Computed values

Crystal; Space group; Functional; Remark; Formation energy [eV per atom]
InRhPu; No. 189; optB88-vdW; "not the ground state; doubtful: it includes the strain energy of another functional's geometry"; -0.6
CoV7; No. 200; HSE06; doubtful: it includes the strain energy of another functional's geometry; 0.0
V2W2CN3; No. 65; r2SCAN; -; -0.4
Zr2P2Te; Immm; PET-OMat-S (machine-learned potential); -; -0.9